DFT results

## hexagonal MgNi2Te3 (space group #182)
MACE-MPA-0 (machine-learned potential) results
remark: doubtful: the cell and its end members may not have kept one structure
energy of mixing from MgTe and NiTe in the P63/mmc structure: 167.9 meV/atom